| Formula | Symmetry | Case | Theory | Remark | Result |
|---|---|---|---|---|---|
| MgO | Fm-3m | Fe on Mg's site, net spin 5 μB at charge +1 and 4 μB at charge 0 | HSE06 hybrid DFT | the carrier changes its orbital on the way; such barriers missed their lab check, and real ones can be far lower | activation barrier for capture of an electron at charge +1, Marcus model 1.11 eV; classical hole capture barrier at charge 0 from the configuration coordinate diagram 0.71 eV; Marcus hole-capture barrier, q = 0 0.63 eV |
| beta-Ga2O3 | C2/m | Ge on Ga's site next to Zn on Ga's site, charge +1, spin 1/2, on the Ga site with 4 O at a mean 1.84 Å and the Ga site with 4 O at a mean 1.84 Å, about C1 symmetry, nucleus: Ga with 4 O at 1.82 to 1.87 Å, 3.23 Å from the atom with the most spin | HSE06 hybrid DFT | the isotropic part lacks core polarization | ⁶⁹Ga A-tensor eigenvalue of least magnitude -24.7 MHz; gallium-69 hyperfine parameter along the principal axis of second-strongest coupling -26.2 MHz; largest-magnitude principal value of the ⁶⁹Ga hyperfine tensor -26.6 MHz |